formula; symmetry; case; functional; remark; result
Zr4NbN4; I4/m; -; DFT-LDA; -; density of electronic states g(E) within roughly 0.2 eV on either side of the Fermi level 0.357 states/eV per atom
TiAu8; I4/mmm; -; r2SCAN meta-GGA; -; density of electronic states g(E) within roughly 0.2 eV on either side of the Fermi level 0.647 states/eV per atom
IrNiPd4; Amm2; -; TM; -; "density of electronic states g(E) within roughly 0.2 eV on either side of the Fermi level 1.422 states/eV per atom; spin polarisation near the Fermi level -22.92 %; largest local magnetic moment (spin contribution) 1.037 μB"
ErZrBi; P4/nmm; -; r2SCAN+SOC; doubtful; density of electronic states g(E) within roughly 0.2 eV on either side of the Fermi level 1.456 states/eV per atom
TiCu3Al; Cmcm; -; DFT (PBEsol); -; "density of electronic states g(E) within roughly 0.2 eV on either side of the Fermi level 0.443 states/eV per atom; Voigt–Reuss–Hill shear modulus 60.16 GPa; isotropic Young's modulus in the Voigt–Reuss–Hill (VRH) scheme 159.4 GPa; Poisson's ratio (Voigt–Reuss–Hill average) 0.325; longitudinal acoustic velocity (polycrystalline average) 5.810 km/s; transverse acoustic velocity v_T in polycrystalline form 2.959 km/s"
La2Cu4P3; I-4m2; on the lattice of La2Pd4P3; optB86b-vdW; -; density of electronic states g(E) within roughly 0.2 eV on either side of the Fermi level 0.528 states/eV per atom
ScTe; P63/mmc; +1.5% biaxial strain in the (10-10) plane; optB88-vdW; -; "density of electronic states g(E) within roughly 0.2 eV on either side of the Fermi level 0.648 states/eV per atom; E(ε) − E(0) 3.878 meV atom⁻¹; average in-plane stress (σ_xx + σ_yy)/2 (tensile > 0) 1.517 GPa"
V2MoS4Se2; P-6m2; -; HSE06 hybrid DFT; -; "density of electronic states g(E) within roughly 0.2 eV on either side of the Fermi level 0.046 states/eV per atom; spin polarisation near the Fermi level 10.74 %; largest local magnetic moment (spin contribution) 1.199 μB"